Simulation summary

With DFT-PBEsol, we obtain for neutral V_Al (site 3 of 3) in Ag1 Al6 [I4/mmm] (35-atom supercell, Ag-rich conditions) a ΔEf of 0.67 eV.

With DFT-PBEsol, we obtain for Ge1 O8 Si1 Sn1 Zr1 [P1] a calculated electronic band gap of 3.24 eV.